Calculated properties

BH3 on (CH3)3CN-precovered Mo(110) (2.9 (CH3)3CN/nm²), surface cell area 1.75 nm²
functional: optB88-vdW//rev-vdW-DF2
remark: the same calculation in rev-vdW-DF2 missed its lab check on clean surfaces
chemisorption or physisorption energy (negative if bound): -2.73 eV

SiGe (F-43m) at a substitutional Al doping level of 3.7×10²⁰ cm⁻³ (Si-site dopant fraction x = 1.56%), ordered alloy, periodically repeated neutral dopants, lattice constants fixed at the undoped r2SCAN values, no SOC
functional: LAK on r2SCAN geometries
remark: not checked against measurements
hole Fermi energy (E_v − E_F) with the acceptors replaced by host atoms and their holes compensated by jellium: 0.187 eV

B2 GaIr, r2SCAN lattice parameters and atomic positions
functional: PBEsol + Boltzmann transport with a constant mean free path
remark: the same calculation in r2SCAN missed its lab check; the mean Hall coefficient's sign depends on the scattering that is assumed
weak-field ordinary Hall coefficient at 295 K: -2.02 ×10⁻¹⁰ m³/C

electron-impact dissociative attachment of PtF6 gas forming PtF5 and F⁻
functional: r2SCAN-D4//ωB97X-D3(BJ)
remark: not checked against measurements
thermochemical onset at 0 K: -0.47 eV

gas-phase reaction WCl5 + SiH(OSiH3)3 → W(Si(OSiH3)3)Cl4 + HCl, second reactant: a molecular model of a hydride; surface modeled: silica
functional: PBE0-D3(BJ)//ωB97X-D3(BJ)
remark: not checked against measurements; another of the model's groups binds in the highest saddle, which may lie too low; strong spin-orbit coupling is left out
ΔH‡(298 K) relative to separated reactants on the doublet surface: 82.6 kJ mol⁻¹

lone cobalt atom on a free-standing one-layer 1H-MoSe2 membrane with one missing Se atom in the top face
functional: rev-vdW-DF2 on r2SCAN+rVV10 geometries
remark: the same calculation in r2SCAN+rVV10 missed its lab check
binding strength at the deepest site, measured from the isolated atom (positive if bound): 3.99 eV
energy at the penetration transition state, referenced to the free atom: -1.87 eV
energy change from an adatom on the pristine sheet to the most stable site: -1.66 eV
energy of the penetration transition state referenced to the adatom on the pristine sheet: 0.46 eV

AlN(0001), with NH2 on three in four of the top Al atoms and NH3 on the rest, bis(ethylbenzene)molybdenum adsorbed, 1.00 nm² cell, gas at 10 Pa
functional: transition-state theory on HSE06-D3(BJ)//r2SCAN+rVV10
remark: not checked against measurements; a structure isn't fully relaxed; the polar slab has an unscreened field
base-10 logarithm of the equilibrium fractional coverage of the intact adsorbate at 250 °C, without reactions: -5.4

(2×1)-reconstructed Ge(100) carrying one Cl on every dimer atom, etch step (*Ge)GeCl3 + *Ge-Cl → *Ge-*Ge + GeCl4(g), where the two that stay were already bonded before the step (GeCl4 leaving, with a neighbour's Cl; once the site has reacted with 2 Cl2), 1.28 nm² surface cell
functional: RPBE//r2SCAN+rVV10
remark: not checked against measurements; includes the strain of a crowded layer
energy change of the surface reaction up to the adsorbed products, without desorption: -1.39 eV

β-Ga2O3 (C2/m), Mg on Ga's site, on the Ga site with 6 O neighbours at a mean 2.00 Å, net spin 2 μB at charge +1 and 1 μB at charge 0, in a metastable form at charge 0
functional: DD-r2SCAN
remark: from an extrapolated curve; such values missed their lab check
reorganisation energy λ for q = +1, starting at the q = 0 equilibrium geometry: 1.28 eV
mean number of phonons emitted (Huang–Rhys factor) on relaxing in charge state +1 from the charge 0 geometry: 34

gaseous TiF4(NH3), name: amminetetrafluorotitanium
functional: ωB97M-V//ωB97X-D3(BJ)
remark: not checked against measurements
vertical ionization potential: 12.74 eV
IE_ad (cation made up of loosely associated fragments): 10.35 eV
EA_v: 0.23 eV
EA_ad: 1.24 eV
anion vertical detachment energy: 2.13 eV

HfZrO4 (Pc), vacancy of O, on the O site with 2 Hf + 2 Zr neighbours at a mean 2.19 Å, net spin 0 μB at charge 0 and 1 μB at charge -1, in a metastable form at charge 0
functional: DFT (r2SCAN)
remark: such values missed their lab check
reorganisation energy λ for q = 0, starting at the q = -1 equilibrium geometry: 0.78 eV
mean number of phonons emitted (Huang–Rhys factor) on relaxing in charge state 0 from the charge -1 geometry: 19
1D effective phonon energy ħΩ, charge 0, 0/-1 CCD: 31 meV
1D effective phonon energy ħΩ, charge -1, 0/-1 CCD: 28 meV

clean cobalt (0001) surface, Mo(C6H6)2 adsorbed, 0.84 nm² supercell
functional: transition-state theory on rev-vdW-DF2//r2SCAN+rVV10
remark: this method missed its lab check on desorption; a structure isn't fully relaxed; crowded by its periodic images; the adsorbed molecule has a nearly broken bond
Arrhenius E_des for intact molecular desorption at 250 °C: 2.17 eV
log10 k_des (k_des in s⁻¹) for desorption of the intact molecule at 150 °C: -9.0
log10 k_des (k_des in s⁻¹) for desorption of the intact molecule at 250 °C: -4.0
log10 k_des (k_des in s⁻¹) for desorption of the intact molecule at 350 °C: -0.7
log10 k_des (k_des in s⁻¹) for desorption of the intact molecule at 450 °C: 1.7